First-principles data

HSE06 hybrid DFT run on Ge on Hf's site near the interface of amorphous HfO2 on amorphous SiO2, 0.1 Å into the amorphous HfO2 from interface 2, at a site bonded to 7 O (remark: one site in one model) finished: net spin moment (charge state +1) = 1 μB, length of the Ge atom's shortest bond, to O (charge state +1) = 1.725 Å, intrinsic atomic orbital (IAO) charge of the Ge atom (charge state +1) = 1.64 e, largest Hirshfeld spin of one atom, on O (charge state +1) = 0.56 μB
rev-vdW-DF2 run on Pt(CH2CHCH2)2 adsorbed on Si-terminated PtSi(011) (axes b < a < c) precovered with 2.5 H per nm², simulation cell of 1.58 nm² in the surface plane (remark: this method missed its lab check on clean surfaces) finished: adsorption energy (negative if bound) = -3.77 eV, change in adsorption energy from the clean surface (positive if weaker) = 0.11 eV
optB88-vdW//rev-vdW-DF2 run on loss of H from Si2H6* giving SiH3SiH2* + H* on Si-terminated MnP-type RhSi(011), axes b < a < c, pre-dosed with 12.6 Si per nm², simulation cell of 1.58 nm² in the surface plane (remark: not checked against measurements; the search may have missed a lower arrangement of the layer) finished: reaction energy (each species adsorbed separately) = -0.75 eV
PBEsol ΔSCF on r²SCAN+rVV10 geometries run on bare (010) surface of NiSi (space group Pnma, b < a and b < c), C atom (bonded to 2 H, N and C; one of 4 alike) of intact adsorbed Zr(NEtMe)4, surface coverage 0.44 nm⁻² (remark: not checked against measurements; the thin slab distorts; the surface is metastable, as it has a lower form; partly dissociated, with a bond stretched by over 18%; a charge-transfer final state, so the main line may lie higher) finished: core-level C 1s binding-energy shift (relative to C bonded to 2 H, N and C in gaseous Zr(NEtMe)4, after adding the adsorbate-free surface's work function) = 0.03 eV
harmonic transition-state theory on rev-vdW-DF2 run on SiH2I–I bond-breaking step SiH2I2* → SiH2I* + I* on Si-terminated CoSi2(111) with 6.3 CH2CHCH2 nm⁻² preadsorbed, simulation cell of 1.12 nm² in the surface plane (remark: this method missed its lab check on clean surfaces' barriers; the surface itself rearranges; the search may have missed a lower arrangement of the layer; a lower path may have been missed; no saddle, and the path may rise further) finished: log10 of the forward rate constant in s⁻¹ (200 °C) = -8.9, log10 of the forward rate constant in s⁻¹ (300 °C) = -4.9, log10 of the forward rate constant in s⁻¹ (400 °C) = -2.1, log10 of the reaction probability per collision from the gas (300 °C, if the layer doesn't block it) = -18.1
transition-state theory on PBEsol run on a single W adatom on Rh(111) under 3% of biaxial tension (remark: not checked against measurements) finished: rate per path of hopping in the easiest direction (25 °C) = 28000 s⁻¹, rate per path of hopping in the easiest direction (100 °C) = 1.1e+06 s⁻¹, rate per path of hopping in the easiest direction (250 °C) = 7.7e+07 s⁻¹, rate per path of hopping in the easiest direction (400 °C) = 8e+08 s⁻¹
HSE06 hybrid DFT run on ordered AlSb0.125As0.875 in F-43m, Se_{Sb}, ordered alloy finished: distance from the Se atom to its nearest neighbour, Al (charge +1) = 2.54 Å, displacement of the Se atom from the lattice site (charge +1) = 0.01 Å
LC-ωPBE-D3(BJ)/SMD//B3LYP-D4 run on aqueous cleavage of the Sn-O bond of Sn(OH)3-OGa(OH)2(H2O) (a cluster model of an oxide of In, Ga, Zn or Sn, such as IGZO or ITO) by H2O2 (keeping its O-O bond), 3 extra explicit H2O, [etchant] = 1 M, incoming ligand coordinates to the metal first (remark: this method missed its lab check; the metal has fewer neighbors than in many solids, so may react far more easily than its film; the metal may hold too few waters; ωB97M-V's barriers on metals are below measured ones; forms with a further bridge, which can be much lower, were left out) finished: log10 of the Eyring rate per bond in s⁻¹ (25 °C, 1 mol/L of etchant) = 4.3
rev-vdW-DF2//r²SCAN+rVV10 run on Ge(111) with a monolayer of H (one on each outermost Ge atom), etch step (*Ge)3Ge(OCH3) + H2O(g) → (*Ge)2Ge(OCH3)(OH) + *GeH (H2O breaking the Ge-Ge back bond), periodic slab with a lateral area of 1.25 nm² (remark: not checked against measurements) finished: adsorption energy before reaction (negative if bound) = -0.32 eV, reaction energy (from the separated reactants to the product) = 0.80 eV
PBEsol on r²SCAN geometries run on Ni3 Si1 in Pm-3m, W diffusing by the vacancy mechanism, Ni-substitutional, in a pair with V_Ni, rich limits at Δμi = 0 or zero vacancy formation energy, whichever is reached first, without other compounds (remark: the same calculation in r2SCAN missed its lab check; an upper bound; diffusion in real samples may be far faster) finished: activation energy of diffusion with equilibrium vacancies (Ni-rich) = 2.45 eV, activation energy of diffusion with equilibrium vacancies (Si-rich) = 1.75 eV
r²SCAN with half a core hole run on a-In–Ga–Zn–O with cation ratio In:Ga:Zn = 2:1:3, O atom (neighbours Zn at 1.98 Å (which has 4 O), In at 2.15 Å (5 O), In at 2.20 Å (5 O), In at 2.27 Å (6 O)), melt-quench model no. 5, without defects, 1 eV smearing, energy calibration from the experimental ZnO peak position (remark: such values missed their lab check; a learned potential made the glass) finished: peak energy of the O K-edge absorption (5th of 5 peaks) = 546.9 eV
r²SCAN ΔSCF on r²SCAN+rVV10 geometries run on bare Ru(0001) slab, Ru atom (bonded to 5 C, and to 4 Ru of the surface) of intact adsorbed (benzene)(1,3-cyclohexadiene)ruthenium, surface coverage 0.99 nm⁻² (remark: not checked against measurements; partly dissociated, with a bond stretched by over 18%; less sure for a transition metal in a compound) finished: core-level Ru 3d5/2 binding-energy shift (relative to Ru bonded to 10 C in gaseous Ru(C6H6)(chd), after adding the adsorbate-free surface's work function) = -0.51 eV, initial-state part of the Ru 3d5/2 shift (relative to Ru bonded to 10 C in gaseous Ru(C6H6)(chd), after adding the adsorbate-free surface's work function) = 2.15 eV, final-state (screening) part of the Ru 3d5/2 shift (relative to Ru bonded to 10 C in gaseous Ru(C6H6)(chd), after adding the adsorbate-free surface's work function) = -2.66 eV
rev-vdW-DF2 run on reaction Mo(CH2CHCH2)Cp(CO)2* → Mo(CH2CHCH)Cp(CO)2* + H* on Mo(110) precovered with 4.6 O per nm², simulation cell of 1.75 nm² in the surface plane (remark: this method missed its lab check on clean surfaces' barriers) finished: activation barrier from the adsorbed reactant = 0.47 eV, energy of the transition state less that on the clean surface, both relative to the gas = 0.08 eV
r2SCAN meta-GGA run on Ti2N in P42/mnm, interstitial P, most stable site, P takes a site of N and pushes that atom out, P next to 6 Ti, host N displaced off the lattice sites, P taken from P2 gas (remark: not checked against measurements; the lowest interstitial has a host atom off its site, which may take a high barrier to reach; in the undisturbed crystal it would dissolve less, bind to vacancies more strongly and perhaps move faster) finished: solution energy (without zero-point energy) = -0.37 eV, solution energy (with zero-point energy) = -0.31 eV
B2GP-PLYP-D3(BJ)//ωB97X-D3(BJ) run on gas-phase dissociative ionization e⁻ + SnCl(NMe2) → SnCl + NMe2⁺ (rearranged) + 2 e⁻ (remark: not checked against measurements) finished: thermochemical threshold energy at 0 K = 8.60 eV
r²SCAN+rVV10//rev-vdW-DF2 run on the reaction IrCl3* → IrCl2* + Cl* on Si-terminated IrSi(011) (axes b < a < c) precovered with 7.6 Si per nm², 1.57 nm² cell (remark: the same calculation in rev-vdW-DF2 missed its lab check on clean surfaces' barriers; no saddle, as the path falls straight to the products) finished: energy of the proposed path's top relative to the gas-phase reactant = -6.64 eV